AlGa₄In₂P₇ (space group Imm2) was studied in HSE06, where its calculated smallest direct gap equals 2.073 eV.